Simulation summary

Formula; Space group; Theory; Calculated excess of the least direct gap over the band gap in TASK [eV]
lithium zinc gold bromide (LiZnAuBr4); Pc; TASK; 0.47
rubidium gallium aluminum fluoride (Rb2GaAlF6); Fm-3m; TASK; 0.14
CdVO2(PO4); P1; TASK; 0.06
SrOI2; R3m; TASK; 0.34
silver cadmium vanadium oxide (AgCdVO4); Cm; TASK; 0.24
cesium rubidium yttrium fluoride (Cs2RbYF6); P-1; TASK; 0.11
lithium silver mercury iodide (LiAgHgI4); P222; TASK; 0.07
barium strontium bromide (Ba2SrBr6); I4/mmm; TASK; 0.00
alpha-gallium trifluoride; -; TASK; 0.00
Zn2NI; Pnma; TASK; 0.04
chalcopyrite copper gallium telluride; I-42d; TASK; 0.00
AgMoO2(PO4); C2; TASK; 0.07
defect chalcopyrite cadmium gallium selenide; -; TASK; 0.00